PET-MAD-S 1.6 (machine-learned potential) gives K6CSe [P-6m2] an elastic stiffness c11 of -118.6 GPa, an elastic stiffness c12 of 147.5 GPa, an elastic stiffness c13 of 6.63 GPa, an elastic stiffness c33 of 24.95 GPa and an elastic stiffness c44 of 0.45 GPa.

SevenNet-l3i5 (machine-learned potential) gives WTaCuAl5 [P4/mmm] an elastic stiffness c11 of 169.2 GPa, an elastic stiffness c12 of 172.4 GPa, an elastic stiffness c13 of 92.64 GPa, an elastic stiffness c33 of 228.8 GPa and an elastic stiffness c44 of 55.42 GPa.

PET-OMAD-S (machine-learned potential) gives LaScSn [#139] an elastic stiffness c11 of 114.4 GPa, an elastic stiffness c12 of 7.57 GPa, an elastic stiffness c13 of 43.67 GPa, an elastic stiffness c33 of 93.78 GPa and an elastic stiffness c44 of -0.44 GPa.

PBE predicts that HfSnO4 [#115] (at 20 GPa) has an elastic stiffness c11 of 412.8 GPa, an elastic stiffness c12 of 308.8 GPa, an elastic stiffness c13 of 135.0 GPa, an elastic stiffness c33 of 389.4 GPa and an elastic stiffness c44 of -101.2 GPa.

MACE-MPA-0 (machine-learned potential) predicts that LiZn3B [#191] has an elastic stiffness c11 of 11.06 GPa, an elastic stiffness c12 of 62.72 GPa, an elastic stiffness c13 of 34.87 GPa, an elastic stiffness c33 of 120.4 GPa and an elastic stiffness c44 of 5.37 GPa.

SevenNet-l3i5 (machine-learned potential) predicts that Fe2Co3Pd3 [#115] (remark: doubtful: it relaxed to a cell whose proportions differ from the given one's by over 8%) has an elastic stiffness c11 of 213.3 GPa, an elastic stiffness c12 of 215.6 GPa, an elastic stiffness c13 of 149.0 GPa, an elastic stiffness c33 of 206.0 GPa and an elastic stiffness c44 of 35.52 GPa.

MACE-MPA-0 (machine-learned potential) gives NbGe2Sb [#160] an elastic stiffness c11 of 83.05 GPa, an elastic stiffness c12 of 40.82 GPa, an elastic stiffness c13 of 45.57 GPa, an elastic stiffness c33 of 44.31 GPa and an elastic stiffness c44 of -1.59 GPa.

MACE-MPA-0 (machine-learned potential) gives AgCu3Pd2Sn2 [R3m] an elastic stiffness c11 of 159.6 GPa, an elastic stiffness c12 of 98.50 GPa, an elastic stiffness c13 of 76.39 GPa, an elastic stiffness c33 of 164.9 GPa and an elastic stiffness c44 of 10.75 GPa.

PET-MAD-S 1.6 (machine-learned potential) gives PbCdGeTe4 [#82] an elastic stiffness c11 of 22.15 GPa, an elastic stiffness c12 of 6.76 GPa, an elastic stiffness c13 of 13.09 GPa, an elastic stiffness c33 of 12.54 GPa and an elastic stiffness c44 of 3.09 GPa.

PBE predicts that InYO3 [#156] (remark: doubtful: the cell is unstable against strain in DFT) has an elastic stiffness c11 of 217.1 GPa, an elastic stiffness c12 of 152.8 GPa, an elastic stiffness c13 of 98.66 GPa, an elastic stiffness c33 of 157.5 GPa and an elastic stiffness c44 of 48.86 GPa.

PET-OMAD-S (machine-learned potential) predicts that AgCu2Sn [F-43m] has an elastic stiffness c11 of 93.89 GPa, an elastic stiffness c12 of 115.9 GPa and an elastic stiffness c44 of 25.15 GPa.

PET-OMat-S (machine-learned potential) predicts that Zr2PdNi [#123] has an elastic stiffness c11 of 112.2 GPa, an elastic stiffness c12 of 133.0 GPa, an elastic stiffness c13 of 131.5 GPa, an elastic stiffness c33 of 167.8 GPa and an elastic stiffness c44 of 26.61 GPa.

LDA predicts that InAuO [P4/mmm] (remark: doubtful: the cell is unstable against strain in DFT) has an elastic stiffness c11 of 111.8 GPa, an elastic stiffness c12 of 136.6 GPa, an elastic stiffness c13 of 95.22 GPa, an elastic stiffness c33 of 118.0 GPa and an elastic stiffness c44 of -6.91 GPa.

PBEsol predicts that KAsCO [#160] (remark: doubtful: the cell is unstable against strain in DFT) has an elastic stiffness c11 of 6.59 GPa, an elastic stiffness c12 of 9.09 GPa, an elastic stiffness c13 of 5.16 GPa, an elastic stiffness c33 of 10.76 GPa and an elastic stiffness c44 of -16.19 GPa.

PET-OMat-S (machine-learned potential) predicts that LiAgB2Si2 [P-3m1] has an elastic stiffness c11 of 223.9 GPa, an elastic stiffness c12 of 119.7 GPa, an elastic stiffness c13 of 16.15 GPa, an elastic stiffness c33 of 103.6 GPa and an elastic stiffness c44 of -86.77 GPa.

SevenNet-l3i5 (machine-learned potential) predicts that Ag3Cu3Al2 [#166] has an elastic stiffness c11 of 152.2 GPa, an elastic stiffness c12 of 99.20 GPa, an elastic stiffness c13 of 85.81 GPa, an elastic stiffness c33 of 110.3 GPa and an elastic stiffness c44 of 0.61 GPa.